Calculated properties

- orthorhombic YVO4 (#63), Mg dopant on an Y site: HSE06 hybrid DFT transition level above valence band (+1/-1) 1.12 eV, transition level below conduction band (+1/-1) 3.76 eV
- trigonal YF3 (#165), Ca dopant on an Y site: r2SCAN with HSE06 band edges (remark: further charges may be stable) zero phonon line (electron capture at charge 0) 7.95 eV, relaxation energy (electron capture at charge 0) 2.93 eV, mean phonon energy (electron capture at charge 0) 52 meV, lower bound on the Huang Rhys factor (electron capture at charge 0) 56.5, classical barrier to nonradiative capture (electron capture at charge 0) 2.15 eV, emission peak if radiative (electron capture at charge 0) 5.02 eV
- Sr2GeF8 (C2/m), (20-1) surface, ending in F over F and Sr: r2SCAN meta-GGA calculated gap at face 5.53 eV
- rhombohedral Sr6ScCr(BO3)6 (#148): r2SCAN+U net magnetic moment 0.09 μB/atom